Calculated properties

When Cu5S4 (I-42m, no. 121) is calculated with r2SCAN+rVV10, the G-modulus is 29 GPa and the Young modulus is 80 GPa. We ran r2SCAN+rVV10 on NbMn2S6 (P-31m, no. 162) and found that its G-modulus is 22 GPa and its Young modulus is 55 GPa. When Pd4BaP2 (Cmmm, no. 65) is calculated with DFT (r2SCAN), the G-modulus is 23 GPa and the Young modulus is 62 GPa. When Al2La4O (I4/mmm, no. 139) is calculated with r2SCAN+rVV10, the G-modulus is 22 GPa and the Young modulus is 57 GPa. When Ca23Ge4TeO32 (Amm2, no. 38) is calculated with DFT (r2SCAN), the G-modulus is 68 GPa and the Young modulus is 169 GPa. We ran DFT (r2SCAN) on Lu2BaO4 (Pnma, no. 62) and found that its G-modulus is 71 GPa and its Young modulus is 181 GPa. When rubidium metatitanate (Rb2TiO3) (Cmcm, no. 63) is calculated with r2SCAN+rVV10, the G-modulus is 30 GPa and the Young modulus is 76 GPa. When Al5Co4Si (C2/m, no. 12) is calculated with DFT (r2SCAN), the G-modulus is 91 GPa and the Young modulus is 229 GPa. We ran DFT (r2SCAN) on NbSc15Ge32 (Cm, no. 8) and found that its G-modulus is 64 GPa and its Young modulus is 155 GPa. When ScNiBa2PO3 (P4/nmm, no. 129) is calculated with DFT (r2SCAN), the G-modulus is 48 GPa and the Young modulus is 122 GPa. We ran DFT (r2SCAN) on Er2Ni12Ge7 (P-6) and found that its G-modulus is 52 GPa and its Young modulus is 140 GPa. When beta-molybdenum monoboride (Cmcm, no. 63) is calculated with DFT (r2SCAN), the G-modulus is 207 GPa and the Young modulus is 513 GPa. Experimentally, MoB (α, I41/amd) has a Young's modulus of 345 GPa (298 K). We ran DFT (r2SCAN) on Fe10Sr10O27 (Pmm2, no. 25) and found that its G-modulus is 80 GPa and its Young modulus is 203 GPa. When Re2VTi (Fm-3m, no. 225) is calculated with DFT (r2SCAN), the G-modulus is 120 GPa and the Young modulus is 315 GPa. We ran r2SCAN+rVV10 on Sn3FeCd4Ag8Se12S4 (Cm, no. 8) and found that its G-modulus is 11 GPa and its Young modulus is 31 GPa. We ran r2SCAN+rVV10 on PbZrO4 (Cmmm) and found that its G-modulus is 74 GPa and its Young modulus is 196 GPa. We ran DFT (r2SCAN) on Hf4C2O (C2/m, no. 12) and found that its G-modulus is 121 GPa and its Young modulus is 300 GPa. When Sc2Sr2O5 (C2/m, no. 12) is calculated with DFT (r2SCAN), the G-modulus is 46 GPa and the Young modulus is 118 GPa. We ran DFT (r2SCAN) on Mo3NaTe3 (P63/m, no. 176) and found that its G-modulus is 18 GPa and its Young modulus is 47 GPa. When ZrPd6Zn (P4/mmm) is calculated with DFT (r2SCAN), the G-modulus is 59 GPa and the Young modulus is 160 GPa. When RuHg12Mg3S16 (Fmm2, no. 42) is calculated with r2SCAN+rVV10, the G-modulus is 14 GPa and the Young modulus is 38 GPa. We ran DFT (r2SCAN) on AlTh2 (I4/mcm, no. 140) and found that its G-modulus is 28 GPa and its Young modulus is 75 GPa. We ran DFT-PBEsol on TaHf4ScGe4 (P4/m, no. 83) and found that its G-modulus is 86 GPa and its Young modulus is 214 GPa. We ran r2SCAN+rVV10 on Pb3GeSe4 (Pm-3m) and found that its G-modulus is 33 GPa and its Young modulus is 83 GPa.